DFT results

Formula	Symmetry	System	Theory	Remark	Result
monoclinic Si₈C₃Ge₅	Cm	-	AM05	-	density of states within about 0.4 eV of the Fermi level 0.160 states/eV per atom
trigonal C₅Si₇	P3m1	pressurized to 6 GPa	PBE+D3(BJ)	doubtful: the k-mesh, or the interpolation on it, may be too coarse	density of states within about 0.4 eV of the Fermi level 0.214 states/eV per atom
trigonal HfWVC₃	P3̄m1	-	SCAN	-	density of states within about 0.4 eV of the Fermi level 0.407 states/eV per atom
WMo2VS8	Pmm2	+4.5% biaxial strain in the (001) plane, other dimensions held	LDA	-	density of states within about 0.4 eV of the Fermi level 0.247 states/eV per atom
cubic Si₈Ge₇C	F4̄3m	+2% isotropic strain within the (001) plane	GFN1-xTB (tight binding)	-	density of states within about 0.4 eV of the Fermi level 0.180 states/eV per atom; energy relative to the unstrained cell 6.051 meV/atom; mean in-plane stress, positive in tension 2.232 GPa
trigonal SbGa₄AlN₆	P3m1	at the lattice parameters of YGa₄AlN₆	r²SCAN	doubtful	density of states within about 0.4 eV of the Fermi level 0.179 states/eV per atom
W2MoO9	P4/mmm	-	WC	-	density of states within about 0.4 eV of the Fermi level 0.114 states/eV per atom
hexagonal TaFe₆Si₆	P6/mmm	-	PBEsol	not the ground state	density of states within about 0.4 eV of the Fermi level 0.887 states/eV per atom; spin polarisation near the Fermi level -45.70 %; largest spin moment on one atom 1.215 μB
orthorhombic Mn₂PtPd	Pmmm	+1.2% uniaxial deformation along [100]	PBE	doubtful: the run may have ended in a false, metastable or unconverged electronic or spin state	density of states within about 0.4 eV of the Fermi level 0.491 states/eV per atom
Ba3TaHf2O9	P4/mmm	on the lattice of Ba3TaTi2O9	PBE	doubtful	density of states within about 0.4 eV of the Fermi level 0.136 states/eV per atom
Ca3P2As4Cl4	P3m1	-	LDA	doubtful	density of states within about 0.4 eV of the Fermi level 0.416 states/eV per atom
orthorhombic HfWSn₂O₈	Pmmm	at the lattice parameters of HfWTi₂O₈	PBE	-	density of states within about 0.4 eV of the Fermi level 0.314 states/eV per atom
monoclinic Si₂CGe	Cm	+1% uniaxial deformation along [100]	r²SCAN	-	density of states within about 0.4 eV of the Fermi level 0.168 states/eV per atom; energy relative to the unstrained cell 0.882 meV/atom; uniaxial stress, positive in tension 1.993 GPa
orthorhombic ZrV₂TaSi₈	C222	-	PBE	-	density of states within about 0.4 eV of the Fermi level 0.382 states/eV per atom
hexagonal NbTi₂MoS₈	P6̄m2	+0.8% uniaxial deformation along [112̄0]	GFN1-xTB (tight binding)	-	density of states within about 0.4 eV of the Fermi level 0.622 states/eV per atom; energy relative to the unstrained cell 0.431 meV/atom; uniaxial stress, positive in tension 0.867 GPa
orthorhombic W₃VS₈	Pmm2	+0.8% uniaxial deformation along [100]	LDA	-	density of states within about 0.4 eV of the Fermi level 0.234 states/eV per atom
monoclinic PbRu₃O₈	C2/m	-3% uniaxial deformation along [001]	PBEsol	-	density of states within about 0.4 eV of the Fermi level 0.587 states/eV per atom; energy relative to the unstrained cell 3.053 meV/atom; uniaxial stress, positive in tension -2.709 GPa
tetragonal Ca₂Ni₆P₅	I4/mmm	-3% uniaxial deformation along [001]	r²SCAN	-	density of states within about 0.4 eV of the Fermi level 0.501 states/eV per atom
monoclinic Mn₂FeO₃	P2/m	-0.75% isotropic strain within the (001) plane	PBE	-	density of states within about 0.4 eV of the Fermi level 0.678 states/eV per atom; spin polarisation near the Fermi level -21.87 %; largest spin moment on one atom 4.373 μB; energy relative to the unstrained cell 0.963 meV/atom; mean in-plane stress, positive in tension -1.544 GPa
PbSi5C6	P3m1	-	PBE	-	density of states within about 0.4 eV of the Fermi level 0.044 states/eV per atom
α-Ti₃C₂Si	-	-1.6% isotropic strain within the (0001) plane	PBEsol	-	density of states within about 0.4 eV of the Fermi level 0.307 states/eV per atom; energy relative to the unstrained cell 8.311 meV/atom; mean in-plane stress, positive in tension -7.085 GPa
Nb2CN	C2/m	-	PBEsol	doubtful	density of states within about 0.4 eV of the Fermi level 0.422 states/eV per atom
orthorhombic Ta₃Hf₄ZrSi₈	Pmm2	-	PBEsol	-	density of states within about 0.4 eV of the Fermi level 0.525 states/eV per atom
monoclinic W₃Hf₄MoSi₈	Pm	-	r²SCAN	doubtful: it relaxed to a cell whose proportions differ from the given one's by over 8%	density of states within about 0.4 eV of the Fermi level 0.483 states/eV per atom
Hf2CN	C2	-	SCAN	-	density of states within about 0.4 eV of the Fermi level 0.217 states/eV per atom
monoclinic GeBiGaTe₄	P2	at the lattice parameters of GeBiSbTe₄	LDA	-	density of states within about 0.4 eV of the Fermi level 0.392 states/eV per atom
Mo3Nb3CN5	P4mm	-	rev-vdW-DF2	-	density of states within about 0.4 eV of the Fermi level 0.448 states/eV per atom
trigonal NbWCN	P3m1	+1.2% isotropic strain within the (0001) plane	WC	-	density of states within about 0.4 eV of the Fermi level 0.404 states/eV per atom
monoclinic WMn₃O₈	C2/m	-	PBE	doubtful	density of states within about 0.4 eV of the Fermi level 0.302 states/eV per atom
beta-silver telluride	P2₁/c	+1.5% isotropic strain within the (001) plane	PBE	doubtful	density of states within about 0.4 eV of the Fermi level 0.075 states/eV per atom
orthorhombic Mn₂RuPtAs₂	Pmn2₁	-	optB88-vdW	-	density of states within about 0.4 eV of the Fermi level 0.533 states/eV per atom; spin polarisation near the Fermi level -16.73 %; largest spin moment on one atom 3.221 μB
monoclinic ordered MoSe₀.₇₅Te₁.₂₅	Pm	-	LDA	-	density of states within about 0.4 eV of the Fermi level 0.346 states/eV per atom